Compound; System; Theory; Remark; ¹⁷O quadrupole coupling constant (C_Q) [MHz]; EFG asymmetry parameter η
a-InGaZnO4 (low density, 5.53 g/cc); "O atom (bonded to 2 In and 1 Ga; 3.48 Å from the defect) at interstitial H (charge -1; as a hydroxyl; nearest metals Zn at 2.3 Å, Zn at 2.4 Å, Ga at 3.0 Å, In at 3.0 Å and Zn at 3.0 Å)"; r²SCAN; "such values missed their lab check; a learned potential made the glass; metals trap two of the electrons, and in HSE06 such forms are almost never as stable as charge +1; includes a lasting rearrangement of the glass"; 5.25; 0.36